Computed values

crystal  space group  system  functional  result
CaGe₂PdPt  #119  neutral vacancy on the Pt sublattice, periodic cell with 25 atoms  GGA-PBEsol  density of electronic states g(E) within roughly 0.4 eV on either side of the Fermi level 0.494 states/eV per atom
Ag₂Br₄Pb  #12  -  r²SCAN  calculated direct band gap 2.948 eV
Ag₃As₂O₈Sc  #12  -  SevenNet-l3i5 (machine-learned potential)  average volume per atom 14 Å3/atom
GaAl5N5As  Cm  -  r²SCAN  average volume per atom 12 Å3/atom